Formula; Space group; System; Method; Remark; Result
InGaZnO4 (amorphous, 6.9 surface OH per nm²); -; "surface Zn atom (bonded to 3 O, and to C of the adsorbate; 0.7 Å below the adsorbate-free surface's top heavy atom) beside intact adsorbed Pt(MeCp)Me3, areal coverage of 0.86 per square nanometer"; r2SCAN on r2SCAN+rVV10 geometries; "one small patch, and a learned potential made the glass; the surface is metastable, as it has a lower form; partly dissociated, with a bond stretched by over 18%; a bond of the surface opens"; "Bader charge of Zn (ground state) 1.23 e; Bader charge of Zn (with the core hole, counting its charge) 1.73 e"
NiSi2; Fm-3m; diffusion of interstitial zinc; DFT-r2SCAN; -; "Bader charge of Zn (in the lowest state) 0.24 e; magnetic moment of Zn (in the lowest state) 0 μB; relaxation volume (in the lowest state) 16.2 Å³; shortest Zn-Ni distance (in the lowest state) 2.25 Å; shortest Zn-Si distance (in the lowest state) 2.28 Å"
VN; P-6m2; Zn migration by the interstitial mechanism; DFT-r2SCAN; -; "Bader charge of Zn (in the lowest state) 0.30 e; magnetic moment of Zn (in the lowest state) 0 μB; relaxation volume (in the lowest state) 16.6 Å³; shortest Zn-N distance (in the lowest state) 1.79 Å; shortest Zn-V distance (in the lowest state) 2.22 Å"
interstitial Zn in amorphous Cu50Zr50; -; inserted into the largest voids, then relaxed, average over sites; DFT-r2SCAN; a learned potential made the glass; "Bader charge of Zn (at the easiest hop's saddle) -0.92 e; Bader volume of Zn (at the easiest hop's saddle) 19.2 Å³; magnetic moment of Zn (at the easiest hop's saddle) 0 μB; distance from Zn to its nearest atom (at the easiest hop's saddle) 2.43 Å"